DFT results

NH2 adsorbed on Cl-terminated Si(111), with one Cl on each top Si atom, molecularly adsorbed at 0.87 per nm²
functional: rev-vdW-DF2//r2SCAN+rVV10
remark: not checked against measurements; distant slab atoms move, so it may depend on the cell's size; at best metastable, as a reacted form is lower in r2SCAN+rVV10
E_ads (negative for stable adsorption): -1.33 eV

amorphous InGaZnO4 (cooled at 270 K/ps), O atom (bonded to 1 Ga and 3 Zn at 1.92 to 2.13 Å), defect-free, quenched sample 5
functional: r2SCAN with semicore states
remark: such values missed their lab check; a learned potential made the glass
¹⁷O NMR quadrupolar coupling parameter C_Q: 1.23 MHz

reaction Mo(PhEt)2* + O* → Mo(cyclo[C(CHCH3)CHCHCHCHCH])(PhEt)* + OH* on Mo(321), PhEt: ethylbenzene
functional: rev-vdW-DF2
remark: this method puts whole depositions too far uphill; close to its periodic image, so may depend on the cell's size
energy change of the surface reaction, each species adsorbed on its own: 0.02 eV

monoclinic hafnium oxide, P atom occupying a Hf lattice site (P_Hf), net magnetization 0 μB (q = +1), 1 μB (q = 0), metastable geometry for q = +1
functional: DD-r2SCAN
remark: one charge is never the lowest (negative U); the carrier changes its orbital on the way; one vibration describes it poorly; other motions may carry the capture; the host also self-traps holes; from an extrapolated curve; such barriers missed their lab check, and real ones can be far lower
Marcus barrier height for hole trapping at the defect with charge 0: 0.00 eV